Computed values

Li3NbS2Te2 (Cmm2), neutral S-on-Te antisite, 32-atom cell by DFT (PBEsol) -> mean outward NN displacement Δr around the defect -0.293 angstrom, largest displacement of a host atom 0.350 angstrom
CuI (P4/nmm, no. 129), 2D sheet, thickness 1 layer by PBE+D3(BJ) (remark: doubtful) -> harmonic mean of the directional hole effective masses 0.695 m_e
ordered ZnS$_{0.5}$Se$_{0.5}$ (Pmc2$_{1}$, no. 26) by SevenNet-l3i5+D3(BJ) (machine-learned potential) -> formation energy from the elements -0.76 eV atom⁻¹
BiSbSeTe$_{2}$ (P2$_{1}$/m, no. 11), 2D sheet, thickness 1 layer by PBEsol+D3(BJ) -> electron affinity χ 4.47 eV
rhombohedral Sb2Se3 (R-3m), sheet, 1 layer by r2SCAN+D4 -> electron affinity χ 4.79 eV; vs measured: Sb2Se3 (Pnma): electron affinity = 4.15 eV
MgZnRh4O8 (F-43m) by SevenNet-l3i5 (machine-learned potential) -> cell volume per atom 11.6 Å³ per atom
TaNb2N3 (P-6m2), neutral Ta vacancy, 24-atom cell, from the pure elements by AM05 (remark: doubtful: it includes the strain energy of another functional's geometry) -> formation enthalpy 4.30 eV
In$_{2}$AlYN$_{4}$ (Cmmm, no. 65) by PW91 -> cell volume per atom 12.5 Å³ per atom
Ga$_{3}$PAs$_{2}$ (Imm2, no. 44), (010) surface plane, 17.8 Å thick by r2SCAN meta-GGA -> valence band maximum below the vacuum level 5.27 eV
sodalite-type Al$_{6}$Ca$_{4}$O$_{13}$, fluorine-on-oxygen substitution (4-fold site), 1 out of 26 by vdW-DF (remark: doubtful) -> total magnetic moment per cell 0.407 Bohr magnetons, largest atomic spin magnetic moment 0.074 Bohr magnetons
rock-salt ZrC (Fm$\bar{3}$m, no. 225), (001) surface plane, 4.7 Å thick by DFT (PBE) (remark: doubtful) -> work function φ 3.04 eV; vs measured: ZrC (Fm-3m): work function = 3.8 eV
cubic CdS (F$\bar{4}$3m, no. 216), (110) surface plane, 16.8 Å thick by HSE06@PBE -> calculated E$_{g}$ 2.18 eV; vs measured: bulk CdS (sphalerite, F-43m): band gap = 2.4 eV
L12 FePd$_{3}$ (Pm$\bar{3}$m, no. 221) by MEAM (force field) -> cell volume per atom 14.2 Å³ per atom
NiCoRu (P2$_{1}$/m, no. 11) by DFT (PBEsol) -> net magnetic moment μ 0.47 μB per atom
HfSSe (P3m1, no. 156), 2D sheet, N = 3 layers by PBE+D3(BJ) (remark: doubtful) -> electron affinity χ 5.12 eV
ordered Zr$_{0.5}$Ti$_{0.5}$O$_{2}$ (Pmma, no. 51), (100) surface plane, 7.8 Å thick by rigid-ion Morse (force field) -> surface energy σ 1.69 J/m2